DFT results

With r2SCAN on HSE06 geometries, we obtain for Pd at a substitutional site in cubic diamond (C) (charge -1, spin 3/2, about Td symmetry, nucleus: C with 4 C at 1.54 Å, 4.62 Å from the atom with the most spin, mean of 4 alike) (remark: in a test radical the isotropic part was over 25% off the all-electron value) a ¹³C isotropic hyperfine parameter a_iso of 2.18 MHz and an axial component b of the carbon-13 hyperfine tensor (A∥ = a + 2b) of 0.12 MHz.